DFT results

AlB₃Sb₄ (R3m, rhombohedral)
functional: r²SCAN+SOC
calculated band-gap energy: 0.00 eV

LaO₃Y (P-3m1, trigonal), periodic 2/2 multilayer
functional: BEEF-vdW
calculated band-gap energy: 4.11 eV

AlCuInLiS₄ (I-4, tetragonal)
functional: r²SCAN+SOC
calculated band-gap energy: 1.86 eV

AgAsIn₂S₂ (I-4m2, tetragonal), at 2 GPa
functional: HSE06 hybrid DFT
calculated band-gap energy: 0.87 eV

ordered InP₀.₅Sb₀.₅ (Cm, monoclinic)
functional: GW (G0W0 from HSE06)
calculated band-gap energy: 0.60 eV

Ca₃Ga₂Mg₆Sr (R3m, rhombohedral)
functional: DFT-LDA
calculated band-gap energy: 0.00 eV

AlBiO₄ (P3₁21, trigonal)
functional: vdW-DF2
calculated band-gap energy: 0.86 eV

AlCTa₂ MAX phase, (11-20) in-plane biaxial strain of -1%
functional: HSE06 hybrid DFT
calculated band-gap energy: 0.00 eV
lab value: unstrained AlCTa2 (211 MAX phase, P63/mmc): band gap = 0 eV (a metal, no gap)

B₂CTe (I-42d, tetragonal), at 5 GPa
functional: HSE06 hybrid DFT
calculated band-gap energy: 0.89 eV

Ga2Al3PSb4 (R3m), +4.5% shear strain between [0001] and [11-20]
functional: TASK
calculated band-gap energy: 1.05 eV

AuPS₂ (Cm, monoclinic)
functional: HSE06+D3
calculated band-gap energy: 1.06 eV

Mo₃S₆Se₂Sn (P3m1, trigonal)
functional: SOGGA
calculated band-gap energy: 0.00 eV